Calculated properties

| compound | case | method | remark | QCC C_Q for Zn-67 [MHz] |
|---|---|---|---|---|
| a-InGaZnO4 at a low density of 5.24 g/cm³ | Zn atom (bonded to 4 O at 1.90 to 2.06 Å), defect-free quenched configuration #2 | LAK on r2SCAN geometries | such values missed their lab check; a learned potential made the glass | -20.2 |